First-principles data

[GGA-PBEsol] Cd1 P2 Sb2 Zn1 (space group Pm, No. 6), 1 + 1 superlattice: enthalpy of formation = 0.16 eV atom⁻¹
[PET-OMAD-S (machine-learned potential)] Ru2 Si2 Zr1 (space group I4/mmm, No. 139): bulk modulus K = 189 GPa